Simulation summary

B2GP-PLYP-D3(BJ)//ωB97X-D3(BJ) run on gas-phase ion-pair formation e⁻ + MgMeCl → MgCl⁺ + CH3⁻ + e⁻ (remark: not checked against measurements) finished: thermochemical onset at 0 K = 10.44 eV